{"compound": "amorphous HfO2 with 6.7 OH per nm², carrying the product of O-H* + Ru(C6H6)(chd) → O-Ru(C6H6)(chd·H)*", "system": "reaction Ru(C6H6)(chd·H)* + H2 → RuH(C6H6)* + chd·H2, 1.19 nm² cell", "method": "HSE06-D3(BJ)//r2SCAN+rVV10", "remark": "not checked against measurements; a lower path may exist; one patch of a glass that a learned potential made; other bonds change too", "activation barrier relative to the adsorbed state [eV]": 0.65, "transition-state level, with the zero of energy at the separated reactants [eV]": 0.50}